Crystal; Symmetry; Theory; Remark; Formation energy [eV/atom]; expt.
SnGa4Sb2Te; I-42m; PET-OMAD-S (machine-learned potential); -; -0.13; -
MgCa2PAs; Cmc21; DFT-PBEsol; -; -1.08; -
Pt6MoTa; P-6m2; SevenNet-0 (machine-learned potential); -; -0.54; -
RbAgPbF6; P312; SevenNet-0 (machine-learned potential); -; -1.97; -
Y2Zn6Sn; P-3m1; r²SCAN+SOC; doubtful: it includes the strain energy of another functional's geometry; -0.35; -
MgAs2; I4122; AM05; doubtful: it includes the strain energy of another functional's geometry; -0.29; -
orthorhombic bismuth selenide; Pnma; rVV10; -; -0.35; Bi2Se3 (R-3m): formation enthalpy -140.2 kJ/mol
Hf2SiB6; P6/mmm; TM; -; -0.49; -
SnPb2MgSe4; P2/m; DFT-PBEsol; -; -0.66; -
CdSiGeO5; C2/c; DFT-PBEsol; -; -1.94; -
Rb2MoF4Br2; I4/mmm; DFT-PBEsol; -; -2.20; -
ordered Mg0.5Cd0.5O; Pmmn; r²SCAN+rVV10; doubtful: it includes the strain energy of another functional's geometry; -2.13; -
PtMn4Ta; F-43m; MS0; -; -0.04; -
ordered Cs0.25Rb0.75I2; Cm; rev-vdW-DF2; doubtful: it includes the strain energy of another functional's geometry; -1.32; -
PGaSO6; P312; DFT-r2SCAN; -; -0.92; -
HfRb2Br6; I4/m; DFT-PBEsol; -; -1.78; -